DFT results

Compound  Space group  Functional  Remark  ΔH$_f$ [eV per atom]
ordered W$_{0.5}$Mo$_{0.5}$S$_{0.5}$Se$_{1.5}$  P3m1, trigonal  DFT-PBEsol  doubtful: it includes the strain energy of another functional's geometry  -0.71